Calculated properties

At the PET-OMat-S (machine-learned potential) level, an ultrathin sheet of CoICl shows a ΔE_mix vs. isostructural 2D CoCl₂ and 2D CoI₂ of 20.95 meV/atom.